How well do first-principles methods describe MnTi2O4 spinel?

Lattice constant a: calculated: PBE+U 8.651 Å; r2SCAN 8.567 Å; PBEsol 8.465 Å | experiment: 8.6 Å (spinel, powder); 8.63 Å (spinel, approximate value, from solid solution study)
Density: calculated: PBEsol 4.701 g/cm³; r2SCAN 4.56 g/cm³; PBE 4.52 g/cm³ | experiment: 4.48 g/cm³ (spinel, X-ray density); 4.37 g/cm³ (spinel, pycnometry)